First-principles data

PBEsol run on Ag2CdGeS2Se2 in Fmm2 finished: bulk modulus K = 61 GPa
MACE-MPA-0 (machine-learned potential) run on Hg2Sn2As3Sb in C2, #5 finished: bulk modulus K = 33 GPa
rVV10 run on Rh2Cl2IBr3 in P1, #1 finished: bulk modulus K = 25 GPa
HSE06 run on CaZr2Co2 in I4/mmm, #139 finished: bulk modulus K = 98 GPa
rVV10 run on Mo2ZrS3Te3 in P3m1, #156 finished: bulk modulus K = 41 GPa
SevenNet-l3i5 (machine-learned potential) run on Ca2ZnAuN in P4/mmm, #123 finished: bulk modulus K = 61 GPa
r²SCAN run on Cu2HgSnSeTe3 in Cm, #8 finished: bulk modulus K = 51 GPa
MACE-MPA-0 (machine-learned potential) run on Fe6Al3VSi2 in Cmmm finished: bulk modulus K = 205 GPa
PET-OMAD-S (machine-learned potential) run on LaYSe3 in Fdd2, #43 finished: bulk modulus K = 35 GPa
PBEsol run on LaCo2Sn2B in P4/mmm, #123 (remark: doubtful: it relaxed to a cell whose proportions differ from the given one's by over 8%) finished: bulk modulus K = 123 GPa
PET-OMat-S (machine-learned potential) run on TiTa2V3C3 in P3m1 finished: bulk modulus K = 205 GPa
Stillinger-Weber (force field) run on CdHg2Zn2Se5 in R3m, #160 finished: bulk modulus K = 58 GPa
r²SCAN run on Ca2Zn2SiGe in P-6m2, #187 finished: bulk modulus K = 58 GPa
PET-OMat-S (machine-learned potential) run on Ag2PbSeTe2 in Cmc21, #36 finished: bulk modulus K = 36 GPa
PBEsol run on Y4SeS5 in P-1, #2 finished: bulk modulus K = 56 GPa
PBEsol run on Nb3IrNi2 in P4/mmm, #123 finished: bulk modulus K = 227 GPa
PBEsol run on V2NbFe in Fm-3m, #225 finished: bulk modulus K = 218 GPa
PET-OMAD-S+D3(BJ) (machine-learned potential) run on BeZn2CdS4 in P-42m, #111 finished: bulk modulus K = 81 GPa
LDA run on La2AsSe in P4/mmm, #123 finished: bulk modulus K = 81 GPa
PBEsol run on MgCd4S2Se3 in R3m, #160 finished: bulk modulus K = 54 GPa
PET-MAD-S 1.6 (machine-learned potential) run on AgCuAl4 in P4/mcc, #124 finished: bulk modulus K = 103 GPa
PBEsol run on Co2NiAl3 in C2/m, #12 finished: bulk modulus K = 172 GPa
PBEsol run on ScCdGaAl in Pmmm, #47 finished: bulk modulus K = 84 GPa
PBEsol run on Y2Zr2Zn3Cd in I4mm, #107 finished: bulk modulus K = 86 GPa
MACE-MPA-0 (machine-learned potential) run on Al6N2P2SbAs in P1 finished: bulk modulus K = 90 GPa
PBEsol run on Ba2LuAsO6 in Fm-3m, #225 finished: bulk modulus K = 156 GPa
PBEsol run on Au2In in I4/mmm, #139 finished: bulk modulus K = 115 GPa
MACE-MPA-0 (machine-learned potential) run on GaNbO4 in Cmcm finished: bulk modulus K = 75 GPa
SevenNet-0 (machine-learned potential) run on TaNb3 in P4/nmm, #129 finished: bulk modulus K = 181 GPa
PET-OMat-S (machine-learned potential) run on VPd2Ag in Fmmm, #69 finished: bulk modulus K = 138 GPa
PBEsol run on Y2PdN2 in I4/mmm, #139 finished: bulk modulus K = 156 GPa
PBEsol run on Ba2Mg2O2SeTe in P3m1, #156 finished: bulk modulus K = 48 GPa